First-principles data

Q: What does r2SCAN meta-GGA give for a (010)-oriented Sc5GaN6 surface in C2/m, no. 12 (9.4 Å film)?
A: The valence band maximum below the vacuum level is 3.67 eV.

Q: What does PBEsol+D3(BJ) give for tristrontium aluminate in I4/mmm, no. 139?
A: The conduction-band effective mass is 0.54 m_e.

Q: What does DFT (PBEsol) give for Ta2Mo9 in P-1, no. 2?
A: The density of states within about 0.4 eV of the Fermi energy is 0.509 states/eV per atom.

Task: estimate the vdW-DF2 result for the Al(As)^× defect (next to 1 Al and 3 Ga) in GaAlNAs in Cm, no. 8 (36-atom cell, from the pure elements) (remark: doubtful: it includes the strain energy of another functional's geometry).
Answer: energy of formation 1.03 eV